DFT results

crystal	system	method	remark	result
exchange reaction GeCl4(g) + SiH2Cl2(g) → GeHCl3(g) + SiHCl3(g)	-	ωB97X-D3(BJ)	-	bond length r(Ge–Cl) (reactant 1, reacting bond) 2.11 Å; Mayer bond order of the reacting Ge-Cl bond in the first reactant 1.12; Hirshfeld charge q_Ge in reactant 1 0.42 e; second reactant's reacting Si–H bond length 1.47 Å; MBO(Si–H) for the reacting bond in the second reactant 0.94; Hirshfeld charge at the Si center of the second reactant 0.35 e
redox pair [Ru(OH)2(H2O)4]⁺/[Ru(OH)2(H2O)4]⁰ (aqueous, n = 1)	-	PBE0-D3(BJ)/SMD//B3LYP-D4 with no outer waters and a literature proton hydration energy	the same calculation in ωB97M-V/SMD missed its lab check; the method's mean absolute error on like measurements is 0.38 V	standard potential E° vs. SHE -1.00 V
bare Mo(110)	bis(ethylbenzene)molybdenum adsorbed on a full inhibitor layer of butanethiol (bound by BuSH → C4H9S* + ½ H2; 5.9 per nm²), less one molecule per cell,, 1.54 nm² cell	r2SCAN+rVV10	not checked against measurements; a structure isn't fully relaxed	E_ads of the molecule (negative = bound) -0.65 eV
gaseous NiF⁻	triplet, anion of: nickel monofluoride	PBE0-D3(BJ)//ωB97X-D3(BJ)	the singlet is spin-contaminated, so the true gap is probably about twice this; a ground state's spin is unsure	E_el(S = 0) − E_el(S = 1) 0.27 eV